Calculated properties

r²SCAN+rVV10 gives Ba2CuAsP (space group Pmmn) a field gradient Vzz (P) of -3.08 ×10²¹ V/m² and a field gradient's asymmetry (P) of 0.55.